crystal & case & method & remark & result \\
\hline
reaction Ru(MeCp)2* → Ru(MeCp)* + (MeCp)* on Ru(0001) & - & r2SCAN+rVV10//rev-vdW-DF2 & the same calculation in rev-vdW-DF2 missed its lab check; the saddle is mainly another motion than the bond's breaking & barrier height from the adsorbed reactant to the transition state 1.26 eV; energy of the activated complex relative to the reactant in the gas phase -0.37 eV \\
Rh(111)-mediated dissociation RhO(Me-amd)_ad → Rh(Me-amd)_ad + O_ad & Me-amd: N,N'-dimethylacetamidinate & RPBE//rev-vdW-DF2 & - & barrier height from the adsorbed reactant to the transition state 0.16 eV \\
the reaction HF* → F* + H* on Si-terminated C49-TiSi2(021) (axes a < c < b) & - & RPBE//rev-vdW-DF2 & - & barrier height from the adsorbed reactant to the transition state 0.24 eV; energy of the activated complex relative to the reactant in the gas phase 0.16 eV \\
elementary step SiH$_2$I* + * → SiHI* + H* on tetragonal MoSi$_2$(112) with Si termination & - & rev-vdW-DF2 & this method missed its lab check & barrier height from the adsorbed reactant to the transition state 0.64 eV \\
Mo(PF$_2$)$_2$(PF$_3$)$_2$(ads) → Mo(PF$_2$)(PF$_3$)$_2$(ads) + PF$_2$(ads) on Mo(110) & - & RPBE//rev-vdW-DF2 & an earlier saddle may be higher & barrier height from the adsorbed reactant to the transition state 0.59 eV \\
NH$_3$* → NH$_2$* + H* on Ir(111) already carrying 7.8 × 10¹⁴ F adatoms/cm² & 1.03 nm² of surface per periodic cell & optB88-vdW//rev-vdW-DF2 & the same calculation in rev-vdW-DF2 missed its lab check on clean surfaces' barriers & barrier height from the adsorbed reactant to the transition state 2.16 eV; reverse activation energy relative to the separately adsorbed products 0.90 eV; coverage-induced shift of the transition-state energy from its clean-surface value, both relative to the gas phase -0.62 eV \\
formation of Mo(HCl)(NH$_2$)* from Mo(NH$_3$)Cl* on the Mo/N-terminated (001) surface of β-Mo$_2$N & - & RPBE//rev-vdW-DF2 & only an estimate, as no saddle converged & barrier height from the adsorbed reactant to the transition state 2.02 eV \\
reaction Al(acac)* → Al* + acac* on Al/Ir-terminated IrAl(110) & acac: acetylacetonate & optB88-vdW//rev-vdW-DF2 & the same calculation in rev-vdW-DF2 missed its lab check & barrier height from the adsorbed reactant to the transition state 2.50 eV \\